Simulation summary

Task: estimate the r2SCAN ΔSCF on r2SCAN+rVV10 geometries result for an N atom (in C6H19AlN3; bonded to 2 C and Al; accepting an H bond from O) of reacted Al(NMe2)3 (turned into C6H19AlN3 (with H from the slab, on O)) on OH-terminated α-cristobalite SiO2(101) bearing 4.9 single Si–OH groups per square nanometer (at a coverage of 0.61/nm²) (remark: its lab check passed, but had no case like this; other products may be lower).
Answer: core-level N 1s binding energy (from the vacuum level of the adsorbate-free surface, calibrated to one measured line) 403.88 eV